Simulation summary

| Formula | Space group | Functional | Formation energy [eV/atom] |
|---|---|---|---|
| Al4 Co3 Pd1 | P4/mmm | r²SCAN | -0.61 |